Calculated properties

Mg4CdS5 [P3m1] / DFT-HSE06 / calculated direct gap E_g^dir 3.25 eV
Ca2 La1 O6 Ta1 [Pc, monoclinic] / DFT-HSE06 / calculated direct gap E_g^dir 5.92 eV / calculated E_gap with SO coupling 5.72 eV
Ba1 Cu2 Te2 [Pnma, orthorhombic] / DFT-HSE06 / calculated direct gap E_g^dir 1.24 eV / calculated E_gap with SO coupling 1.06 eV
SbS2 [C2/m] / DFT-HSE06 / calculated direct gap E_g^dir 1.83 eV
Be1 O2 Zn1 [Pna2₁, orthorhombic] / DFT-HSE06 / calculated direct gap E_g^dir 4.80 eV
Al1 Sb1 Te1 Zn1 [R3m, rhombohedral] / r2SCAN+rVV10 / calculated direct gap E_g^dir 1.63 eV
Ca2 O8 Se3 [P-1, triclinic] / DFT-HSE06 / calculated direct gap E_g^dir 4.97 eV
Au1 N2 P1 [I-42d, tetragonal] / DFT-HSE06 / calculated direct gap E_g^dir 2.36 eV
Al1 B6 Bi1 O18 Sr6 [R-3, rhombohedral] / DFT-HSE06 / calculated direct gap E_g^dir 5.59 eV / calculated E_gap with SO coupling 4.48 eV
Ge1 Li2 Te3 [Imm2, orthorhombic] / DFT-HSE06 / calculated direct gap E_g^dir 0.73 eV
Er1 N2 Nb1 [P6₃/mmc, hexagonal] / DFT-HSE06 (remark: 4f levels left out) / calculated direct gap E_g^dir 0.76 eV / calculated E_gap with SO coupling 0.48 eV
Ag1 Cu1 Te3 Ti1 [C2/m, monoclinic] / DFT-HSE06 / calculated direct gap E_g^dir 0.74 eV / calculated E_gap with SO coupling 0.54 eV / density 6.63 g/cm3 / signed distance to the hull of all other phases (positive above) 33 meV per atom